Computed values

LDA predicts that neutral S_Al in zirconium aluminum sulfide Zr3AlS [Cmcm] (30-atom cell) has a density of states within about 0.4 eV of the Fermi level of 0.661 states/eV per atom.
r²SCAN+D3(BJ)-ATM predicts that the (11-20) surface of Ti3AgS6 [R-3] (11.7 Å film) has a surface energy of 0.7 J/m2.
MACE-MPA-0 (machine-learned potential) predicts that neutral V_S (next to 1 Cu, 1 Ge and 2 Ir) in CuIrGeS4 [Imma] (28-atom cell, from the pure elements) has a formation energy of 2.2 eV.
HSE12 predicts that the (100) surface of Cd5S4Te [I-4m2] (6.3 Å film) has an electron affinity of 3.6 eV.